Computed values

bilayer of MoSiGeN4 (N-Si-N-Mo-N-Ge-N from the bottom) in AbBcBbA CaAbAaC stacking, atomic planes listed from the bottom, A/B/C for anions and a/b/c for cations
functional: DFT (LDA)
remark: not checked against measurements
calculated E<sub>gap</sub>: 0.66 eV

rock-salt SrO with 4 Ba for Sr in 16 formula units, one quasi-random cell, stress-free, space group P1
functional: DFT (LDA)
remark: not checked against measurements
calculated E<sub>gap</sub>: 2.22 eV

polar orthorhombic Hf<sub>0.5</sub>Zr<sub>0.5</sub>O<sub>2</sub> (space group 29) with cation-site Be at 3.12% and compensating O vacancies on 1.56% of the O sublattice, coherent with the (111) plane of the polar phase at -2% biaxial strain, in its own most stable orientation, one SQS supercell (Zr<sub>16</sub>Hf<sub>15</sub>BeO<sub>63</sub>)
functional: DFT-PBEsol
remark: not checked against measurements
calculated E<sub>gap</sub> (counting any defect levels): 3.88 eV

a bilayer of GaSe-type Ga2SeTe (Se-Ga-Ga-Te from the bottom) on GaSe-type Ga2SeTe (Te-Ga-Ga-Se from the bottom) in AbbA BccB stacking, sites lettered from the bottom, anions in capitals
functional: HSE06 on r2SCAN+rVV10 geometries
remark: not checked against measurements
calculated E<sub>gap</sub>: 1.83 eV

antipolar Pbca phase of Hf<sub>0.5</sub>Zr<sub>0.5</sub>O<sub>2</sub> with Sc and P substituted on 3.12% and 3.12% of the cation sites, respectively, σ = 0, single SQS configuration, Hf<sub>15</sub>Zr<sub>15</sub>ScPO<sub>64</sub>
functional: HSE06 on r2SCAN+rVV10 geometries
remark: not checked against measurements
calculated E<sub>gap</sub> (counting any defect levels): 5.44 eV

zinc blende ZnO with Ge on 4.17% of the cation sites and compensating vacancies on 4.17% of the cation sites, stress-free, one quasi-random Zn44Ge2O48 cell
functional: HSE06 on r2SCAN+rVV10 geometries
remark: this method missed its lab check
calculated E<sub>gap</sub> (counting any defect levels): 2.11 eV

cation-substituted wurtzite AlN with 25 Mg and 25 Hf atoms per 100 cation sites and the dopants filling whole columns normal to the basal plane, Al<sub>24</sub>Mg<sub>12</sub>Hf<sub>12</sub>N<sub>48</sub> cell at its equilibrium lattice parameters
functional: DFT (LDA)
remark: the same calculation in HSE06 missed its lab check
calculated E<sub>gap</sub> (counting any defect levels): 2.62 eV

tetragonal (P42/nmc) Hf0.75Zr0.25O2 with Gd on 6.25% of the cation sites and compensating vacancies on 1.56% of the O sites, stress-free, one quasi-random Hf23Zr7Gd2O63 cell
functional: r2SCAN+rVV10
remark: not checked against measurements; 4f levels left out
calculated E<sub>gap</sub> (counting any defect levels): 4.67 eV

polar orthorhombic Hf<sub>0.5</sub>Zr<sub>0.5</sub>O<sub>2</sub> (space group 29) with cation-site Ga at 12.5% and compensating O vacancies on 3.12% of the O sublattice, coherent with the (111) plane of the polar phase at 0% biaxial strain, in its own most stable orientation, one SQS supercell (Hf<sub>14</sub>Zr<sub>14</sub>Ga<sub>4</sub>O<sub>62</sub>)
functional: DFT (LDA)
remark: not checked against measurements
calculated E<sub>gap</sub> (counting any defect levels): 3.79 eV

GaN in the flat-layer P6_3/mmc-type hexagonal structure (planarity imposed), with Be on 25% and Zr on 25% of cation sites, σ = 0, single SQS configuration, Ga<sub>24</sub>Be<sub>12</sub>Zr<sub>12</sub>N<sub>48</sub>
functional: HSE06 on r2SCAN+rVV10 geometries
remark: this method missed its lab check
calculated E<sub>gap</sub> (counting any defect levels): 1.97 eV

cation-codoped polar orthorhombic ZrO<sub>2</sub> containing Ge (3.12% of cation sites) and Sn (3.12% of cation sites), σ = 0, single SQS configuration, Zr<sub>30</sub>GeSnO<sub>64</sub>
functional: HSE06 on r2SCAN+rVV10 geometries
remark: not checked against measurements
calculated E<sub>gap</sub> (counting any defect levels): 5.31 eV

wurtzite BeO doped with 33.3% Zn on the cation sites, zero pressure, single Be<sub>32</sub>Zn<sub>16</sub>O<sub>48</sub> SQS realization, uniform (no nucleation or domain walls) switching through the layered hexagonal structure
functional: HSE06 on r2SCAN+rVV10 geometries
calculated E<sub>gap</sub> (at the transition state): 4.74 eV

layered hexagonal phase of GaN with a gadolinium cation fraction of 33.3%, constrained to stay flat, in-plane lattice fixed to that of wurtzite (0001) at -3% biaxial strain, one Ga<sub>32</sub>Gd<sub>16</sub>N<sub>48</sub> special quasirandom structure
functional: DFT (LDA)
remark: the same calculation in HSE06 missed its lab check; 4f levels left out
calculated E<sub>gap</sub> (counting any defect levels): 1.02 eV

polar orthorhombic Hf<sub>0.5</sub>Zr<sub>0.5</sub>O<sub>2</sub> (space group 29) with cation-site Sr at 6.25% and compensating O vacancies on 3.12% of the O sublattice, coherent with the (111) plane of the polar phase at +2% biaxial strain, in its own most stable orientation, one SQS supercell (Hf<sub>15</sub>Zr<sub>15</sub>Sr<sub>2</sub>O<sub>62</sub>)
functional: DFT (r2SCAN)
remark: not checked against measurements; the best-oriented polar phase is strongly distorted
calculated E<sub>gap</sub> (counting any defect levels): 4.23 eV

polar orthorhombic HfO<sub>2</sub> (space group 29) with cation-site Sc at 6.25% and compensating O vacancies on 1.56% of the O sublattice, coherent with the (001) plane of the polar phase at 0% biaxial strain, in its own most stable orientation, one SQS supercell (Hf<sub>30</sub>Sc<sub>2</sub>O<sub>63</sub>)
functional: HSE06 on r2SCAN+rVV10 geometries
remark: not checked against measurements
calculated E<sub>gap</sub> (counting any defect levels): 5.06 eV

antipolar Pbca phase of ZrO<sub>2</sub> with 6.25% Sn substitution on the cation sublattice, coherent with the (111) plane of the polar phase at +2% biaxial strain, in its own most stable orientation, one SQS supercell (Zr<sub>30</sub>Sn<sub>2</sub>O<sub>64</sub>)
functional: HSE06 on r2SCAN+rVV10 geometries
remark: not checked against measurements
calculated E<sub>gap</sub> (counting any defect levels): 5.07 eV